According to DFT-LDA, Al4GaP5 in I-4m2 (remark: doubtful) has an electron band mass of 0.33 m_e.
According to DFT (PBEsol), SnHfSi2O8 in I-4m2 has an electron band mass of 0.42 m_e.
According to DFT (PBEsol), NaLi2InP2 in P-3m1 has an electron band mass of 0.38 m_e.
According to r2SCAN meta-GGA, Li2PbSSe2 in Cmc21 has an electron band mass of 0.75 m_e.
According to r2SCAN+SOC, GaInCu2Se2S2 in Fmm2 has an electron band mass of 0.09 m_e.
At the HSE06 hybrid DFT level, Na2LaBiS4 in P2/m (remark: doubtful) shows an electron band mass of 0.38 m_e.
According to SCAN+rVV10, Ti2Sr2Ba2Se5S3 in P1 has an electron band mass of 1.41 m_e.
According to HSE06 hybrid DFT, K2TeCl4 in I4/mmm has an electron band mass of 0.75 m_e.
According to BLYP+U+D3(BJ), Ag2CuC3N3SeS2 in Cm has an electron band mass of 0.54 m_e.
At the r2SCAN meta-GGA level, Ca2SrO3 in P-3m1 shows an electron band mass of 0.55 m_e.
According to DFT (PBEsol), CdZnBeTe3 in Cc has an electron band mass of 0.12 m_e.
According to DFT (PBEsol), Na2RbOCl in P4/mbm has an electron band mass of 0.35 m_e.